harmonic transition-state theory on optB88-vdW//rev-vdW-DF2 run on splitting of HCOOH* into HCO* and OH* on the (321) face of molybdenum with preadsorbed iodine at 5.4 × 10¹⁴ cm⁻², lateral cell area: 1.11 nm² (remark: the same calculation in rev-vdW-DF2 missed its lab check on clean surfaces' barriers; the layer rearranges into a higher form than its reference, and a lower one may exist; any barrier to entering the layer is left out) finished: log10 of the probability of reaction per impinging gas molecule at 300 °C, provided the layer does not block it = -3.4
harmonic transition-state theory on RPBE//rev-vdW-DF2 run on SiHCl3* → SiHCl2* + Cl* on TaSi2(10-12), Si-terminated, 7.9 CH3O nm⁻² precoverage, lateral cell area: 1.53 nm² (remark: the layer has a lower arrangement that the search missed; the surface itself rearranges; counts from the reactant's rearranged layer; the top may be too high, as its layer is in a higher form than the reactant's; the search may have missed a lower arrangement of the layer; may include a further rebuilding of the surface; the barrier may be too low, as DFT didn't follow the whole path) finished: log10 of the probability of reaction per impinging gas molecule at 300 °C, provided the layer does not block it = -20.9